Task: estimate the r2SCAN result for the Ti-decorated (10-13)[1-210] symmetric tilt grain boundary in hcp Ru (replacing Ru, 4.5 solute atoms per nm²).
Answer: shortest Ti-Ti distance 2.70 Å, shortest Ti-Ru distance 2.74 Å, Bader charge of the Ti solute 1.35 e and expansion normal to the boundary, relative to the clean one 0.05 Å

Q: What does rev-vdW-DF2 give for alpha-titanium?
A: The shortest Ti-Ti distance is 2.856 Å.